amorphous In-Ga-Zn oxide (In:Ga:Zn = 2:2:1), O atom (neighbours Ga at 1.84 Å (which has 4 O), In at 2.11 Å (5 O), In at 2.22 Å (5 O)), defect-free, quenched sample 6, 1 eV broadening, energy scale calibrated to ZnO's measured peak | r²SCAN with half a core hole (remark: not checked against measurements; a learned potential made the glass) | absolute height of the 1st of 3 peaks in the oxygen K-edge absorption spectrum: 1.11 Mb | σ_abs at O K-edge peak 2 of 3: 1.13 Mb | oxygen K-edge X-ray absorption cross section at peak 3 of 3: 0.47 Mb